Computed values

crystal  space group  case  method  remark  result
Al3Sc  Pm-3m  In migration by the vacancy mechanism, on Al's site, paired with a vacancy of Al, rich limits set by the pure elements or spontaneous vacancies, ignoring other compounds  PBEsol on r²SCAN geometries  the same calculation in r2SCAN missed its lab check; diffusion in real samples may be far faster  activation energy of diffusion with equilibrium vacancies, Al-rich 2.46 eV; activation energy of diffusion with equilibrium vacancies, Sc-rich 1.83 eV
ruthenium aluminide (RuAl)  Pm-3m  Fe diffusion via vacancies, substitutional on the Al site, paired with an Al vacancy, chemical potentials limited by the elemental phases or spontaneous vacancy formation, competing compounds neglected  optB86b-vdW on r²SCAN geometries  the same calculation in r2SCAN missed its lab check; the vacancy wasn't relaxed in its final electronic state; diffusion in real samples may be far faster  activation energy of diffusion with equilibrium vacancies, Ru-rich 6.24 eV; activation energy of diffusion with equilibrium vacancies, Al-rich 7.49 eV
TaC  Fm-3m  Cu migration by the vacancy mechanism, on C's site, paired with a vacancy of C, rich limits set by the pure elements or spontaneous vacancies, ignoring other compounds  RPBE on r²SCAN geometries  the same calculation in r2SCAN missed its lab check; diffusion in real samples may be far faster  activation energy of diffusion with equilibrium vacancies, Ta-rich 2.57 eV; activation energy of diffusion with equilibrium vacancies, C-rich 2.99 eV
nickel monoaluminide (NiAl)  Pm-3m  Li diffusion via vacancies, substitutional on the Ni site, paired with a Ni vacancy, chemical potentials limited by the elemental phases or spontaneous vacancy formation, competing compounds neglected  RPBE on r²SCAN geometries  the same calculation in r2SCAN missed its lab check; an upper bound; diffusion in real samples may be far faster  activation energy of diffusion with equilibrium vacancies, Ni-rich 3.45 eV; activation energy of diffusion with equilibrium vacancies, Al-rich 2.41 eV